First-principles data

ordered Hf0.5Zr0.5O2 in Pc, no. 7, F_O-Ga_Hf pair, polar orthorhombic phase, Hf and Zr in alternate (001) planes, charge +1, spin 1/2, on the O site with 2 Hf and 1 Zr at a mean 2.11 Å, about C1 symmetry, nucleus: O with 2 Hf at 2.01 to 2.21 Å and 1 Zr at 2.16 Å, 2.68 Å from the atom with the most spin; DD-PBE0 on HSE06 geometries (remark: a lower, rearranged state exists); isotropic part of the ¹⁷O hyperfine tensor -7.38 MHz; anisotropic part b of the ¹⁷O hyperfine interaction (A∥ = a_iso + 2b) -9.17 MHz; CQ(¹⁷O) 1.78 MHz; Voronoi spin population of the atom 0.051 electrons
θ-aluminium oxide, Hf_Al-Si_Al pair, charge -1, spin 1/2, on the Al site with 4 O at a mean 1.77 Å and the Al site with 6 O at a mean 1.93 Å, about Cs symmetry, nucleus: O with 2 Al at 1.76 to 1.78 Å and 1 Hf at 2.04 Å, 2.04 Å from the atom with the most spin, mean of 2 alike; hybrid DFT (HSE06); isotropic part of the ¹⁷O hyperfine tensor -29.4 MHz; anisotropic part b of the ¹⁷O hyperfine interaction (A∥ = a_iso + 2b) -7.64 MHz; CQ(¹⁷O) -1.79 MHz; asymmetry parameter η 0.70; Voronoi spin population of the atom 0.067 electrons; Ns↑ − Ns↓ in the atom's PAW sphere 0.003 electrons